Calculations on a 2D form of WReSeS3 (uniaxial Δa/a0 = -2%, with a the shortest lattice vector) with r2SCAN yield an in-plane lateral strain of 0.478 %.
Calculations on RbLi2LaCl6 (R-3) with r2SCAN (remark: doubtful) yield a hole effective mass m<sub>h</sub>* harmonically averaged over directions of 1.847 m_e.